Calculations on gaseous InH(OH2) (name: aquahydridoindium) with ωB97M-V without VV10//ωB97X-D3(BJ) (remark: not checked against measurements) yield an α_iso (static, electronic) of 9.23 Å³.

With ωB97M-V without VV10//ωB97X-D3(BJ), we obtain for gaseous GeF2(NH2) (name: amidodifluorogermanium) (remark: not checked against measurements) an α_iso (static, electronic) of 6.28 Å³.

With ωB97M-V without VV10//ωB97X-D3(BJ), we obtain for gaseous WCp(CO)(NO) (name: carbonyl(cyclopentadienyl)(nitrosyl)tungsten) (remark: not checked against measurements; a ground state's spin is unsure) an α_iso (static, electronic) of 18.8 Å³.

With ωB97M-V without VV10//ωB97X-D3(BJ), we obtain for gaseous POCl (name: chlorooxophosphorus) (remark: not checked against measurements) an α_iso (static, electronic) of 6.14 Å³.